Simulation summary

Task: estimate the r2SCAN+rVV10 result for monoclinic RbFeSe₂ (C2/c).
Answer: Rb 4p orbital occupancy per atom 6.0, VBM-referenced center of mass of the occupied Rb 4p partial DOS -10.86 eV, Fe 3d orbital occupancy per atom 6.3, VBM-referenced center of mass of the occupied Fe 3d partial DOS -3.67 eV, Se 4p orbital occupancy per atom 4.9 and VBM-referenced center of mass of the occupied Se 4p partial DOS -2.32 eV

Q: What does r2SCAN+rVV10 give for monoclinic AsTeS₃ (P2₁/c)?
A: The calculated density is 3.75 g/cm3.

Task: estimate the r²SCAN result for the 193Ir Mössbauer spectrum of TiRhIrGa (F-43m).
Answer: Ir Mössbauer isomer shift with respect to iridium metal 0.29 mm/s and Ir quadrupole splitting 0.00 mm/s

Q: What does HSE06 give for triclinic Cu₃Nb₁₄S₂₄ (P1)?
A: The size of the largest magnetic moment inside any niobium atomic sphere is 0.86 μ_B.

Q: What does r²SCAN give for tetragonal CaRhAs₂ (P4/nmm)?
A: The Fermi-level DOS projected onto Ca 3d orbitals (per eV per Ca atom) is 0.30, the Fermi-level DOS projected onto Rh 4d orbitals (per eV per Rh atom) is 0.78, the Fermi-level DOS projected onto As 4s orbitals (per eV per As atom) is 0.022 and the Fermi-level DOS projected onto As 4p orbitals (per eV per As atom) is 0.41.

Task: estimate the r²SCAN result for orthorhombic La₂NiGe (Pnma).
Answer: absorption cross section per unit volume of a small sphere in water from 400 to 700 nm 16 μm²/μm³ and absorption cross section per unit volume of a small sphere in water from 700 to 1350 nm 5.1 μm²/μm³

Q: What does r²SCAN give for orthorhombic ScNiZn₂ (Cmcm)?
A: The average Bader volume per Sc atom is 11.4 Å^3, the average Bader volume per Ni atom is 16.0 Å^3 and the average Bader volume per Zn atom is 16.4 Å^3.

Q: What does r2SCAN+rVV10 give for Ir-193 Moessbauer spectrometry of rhombohedral KAg₂IrCl₆ (R3̄)?
A: The Ir Mössbauer isomer shift with respect to iridium metal is -1.94 mm/s.

Task: estimate the r²SCAN result for orthorhombic Y₃PdGe₂ (Pnma).
Answer: minimum palladium–germanium bond distance d_min 2.61 Å and minimum yttrium–palladium bond distance d_min 2.89 Å

Q: What does r²SCAN give for hexagonal Nd₃CuGeS₇ (P6₃)?
A: The Nd 5d orbital occupancy per atom is 1.8, the Cu 3d orbital occupancy per atom is 9.7, the VBM-referenced center of mass of the occupied Cu 3d partial DOS is -1.64 eV, the Ge 4s orbital occupancy per atom is 1.2, the VBM-referenced center of mass of the occupied Ge 4s partial DOS is -10.33 eV and the Ge 4p orbital occupancy per atom is 2.2.

Q: What does r²SCAN give for tetragonal Sc₅Co₂Ni (I4/mcm)?
A: The Ni quadrupolar coupling constant CQ (absolute value) is 1.92 MHz and the highest-frequency Ni NQR line is 0.961 MHz.

Q: What does r²SCAN give for orthorhombic Y₃RhIr₂ZnIn₂ (Amm2)?
A: The λ at the reflectance dip is 520 nm and the reflectivity at the dip is 50 %.

Task: estimate the r²SCAN result for Ir-193 Moessbauer spectrometry of tetragonal Sr₂IrZn₃Ga₄ (P4̄m2).
Answer: Ir Mössbauer isomer shift with respect to iridium metal 0.31 mm/s

Q: What does r2SCAN+U give for La4NiFe3O12 (P-1)?
A: The E_form is -2.75 eV/atom.

Task: estimate the r2SCAN+rVV10 result for rhombohedral Cs₃NaU₃Se₈ (R3̄m).
Answer: VBM-referenced center of mass of the occupied Se 4p partial DOS -2.42 eV

Task: estimate the r2SCAN+rVV10 result for rhombohedral Cs₄Ce₃YS₈ (R3̄m).
Answer: E_form -2.14 eV/atom